Calculated properties

| crystal | system | method | energy of mixing from GeSe and SnSe as such sheets [meV/atom] |
|---|---|---|---|
| Sn3GeSe4 | sheet | PET-OMat-S (machine-learned potential) | 4.191 |